amorphous oxide of Ga and Zn in the atomic ratio 5:1, O atom (bonded to 3 Ga; 3.62 Å from the defect) at interstitial H (charge +1; as a hydroxyl; nearest metals Ga at 2.3 Å, Zn at 2.4 Å, Zn at 2.8 Å, Ga at 3.0 Å and Ga at 3.3 Å); r²SCAN (remark: not checked against measurements; a learned potential made the glass; without the cell's charged background, about 0.2 eV higher per unit of positive charge; with the core hole its sign may differ); initial-state O 1s core-level binding energy shift relative to the O average in the defect-free film: 1.04 eV; O 1s BE shift (initial state only, same atom, defective minus pristine): 0.09 eV
amorphous oxide of Ga and Zn in the atomic ratio 2:1, O atom (neighbours Ga at 1.82 Å (which has 4 O), Ga at 1.86 Å (4 O), Zn at 1.96 Å (4 O); 3.9 Å from the defect) at an O vacancy with one H 2.3 Å away (charge -1; as H on metal; the missing O was bonded to 2 Ga and 1 Zn; the metals nearest to the vacant site are Zn at 1.2 Å, Ga at 1.7 Å, Ga at 2.5 Å, Ga at 3.0 Å and Ga at 3.1 Å); r²SCAN (remark: not checked against measurements; a learned potential made the glass; metals trap two of the electrons; without the cell's charged background, about 0.2 eV higher per unit of positive charge; with the core hole its sign may differ); initial-state O 1s core-level binding energy shift relative to the O average in the defect-free film: -0.47 eV; O 1s BE shift (initial state only, same atom, defective minus pristine): -0.80 eV
amorphous oxide of In and Ga in the atomic ratio 2:1, O atom (bonded to 4 In; 2.59 Å from the defect) at an O vacancy holding two H (charge 0; as two H on metals; the missing O was bonded to 4 In; nearest metals In at 2.2 Å, In at 2.2 Å, In at 2.3 Å, In at 2.4 Å and Ga at 3.7 Å); r²SCAN (remark: not checked against measurements; a learned potential made the glass; with the core hole its sign may differ); initial-state O 1s core-level binding energy shift relative to the O average in the defect-free film: -0.30 eV; O 1s BE shift (initial state only, same atom, defective minus pristine): -0.03 eV
amorphous In-Ga-Zn oxide (In:Ga:Zn = 1:4:1), O atom (bonded to 3 Ga; 2.56 Å from the defect) at an O vacancy holding one H (charge +1; as H on metal; the missing O was bonded to 1 In, 1 Ga and 1 Zn; nearest metals Ga at 2.1 Å, Zn at 2.1 Å, In at 2.7 Å, Ga at 2.7 Å and Zn at 3.1 Å); r²SCAN (remark: not checked against measurements; a learned potential made the glass; without the cell's charged background, about 0.2 eV higher per unit of positive charge; with the core hole its sign may differ); initial-state O 1s core-level binding energy shift relative to the O average in the defect-free film: -0.03 eV; O 1s BE shift (initial state only, same atom, defective minus pristine): 0.00 eV
amorphous oxide of In and Zn in the atomic ratio 1:2, O atom (bonded to 3 In; 3.24 Å from the defect) at an O vacancy holding one H (charge +1; as H on metal; the missing O was bonded to 2 In and 2 Zn; nearest metals Zn at 1.9 Å, In at 2.3 Å, Zn at 2.6 Å, In at 2.7 Å and Zn at 3.1 Å); r²SCAN (remark: not checked against measurements; a learned potential made the glass; without the cell's charged background, about 0.2 eV higher per unit of positive charge; with the core hole its sign may differ); initial-state O 1s core-level binding energy shift relative to the O average in the defect-free film: -0.13 eV; O 1s BE shift (initial state only, same atom, defective minus pristine): 0.02 eV
amorphous oxide of In and Ga in the atomic ratio 1:2, O atom (bonded to 1 In and 2 Ga; 3.67 Å from the defect) at an O vacancy (charge +2; the missing O was bonded to 3 Ga; nearest metals Ga at 1.8 Å, Ga at 2.1 Å, Ga at 2.8 Å, In at 3.1 Å and Ga at 3.5 Å); r²SCAN (remark: not checked against measurements; a learned potential made the glass; without the cell's charged background, about 0.2 eV higher per unit of positive charge; with the core hole its sign may differ); initial-state O 1s core-level binding energy shift relative to the O average in the defect-free film: -0.16 eV; O 1s BE shift (initial state only, same atom, defective minus pristine): 0.04 eV
amorphous mixed oxide of indium, gallium and zinc in the atomic proportions 2:3:1, O atom (bonded to 2 Ga; 3.48 Å from the defect) at interstitial H (charge -1; as a hydroxyl; nearest metals Ga at 2.4 Å, Ga at 2.8 Å, Zn at 2.8 Å, In at 2.9 Å and In at 3.1 Å); r²SCAN (remark: not checked against measurements; a learned potential made the glass; it may ionize in a larger cell; metals trap two of the electrons, and in HSE06 such forms are almost never as stable as charge +1; includes a lasting rearrangement of the glass; without the cell's charged background, about 0.2 eV higher per unit of positive charge; with the core hole its sign may differ); initial-state O 1s core-level binding energy shift relative to the O average in the defect-free film: -0.66 eV; O 1s BE shift (initial state only, same atom, defective minus pristine): 0.15 eV